Computed values

- Li1 O4 Rb1 W1 (I$\bar{4}$), uniaxial [001] strain of -3.6%, laterally clamped: DFT (LDA) energy relative to the unstrained cell 3.436 meV/atom, uniaxial stress, positive in tension -1.718 GPa
- Be2 Se1 Te1 (I$\bar{4}$2d), +2.25% (100) biaxial strain: DFT-PBEsol energy relative to the unstrained cell 7.103 meV/atom, mean in-plane stress, positive in tension 2.537 GPa
- Al2 O9 Sr3 Ti1 (P$\bar{3}$m1), -0.5% (0001) biaxial strain: MACE-MPA-0 (machine-learned potential) energy relative to the unstrained cell 0.505 meV/atom, mean in-plane stress, positive in tension -1.387 GPa
- Au2 Pd3 Zr1 (Cmmm), (001)-plane biaxial strain: +2%, cell clamped out of plane: EAM (force field) energy relative to the unstrained cell 11.70 meV/atom, mean in-plane stress, positive in tension 5.229 GPa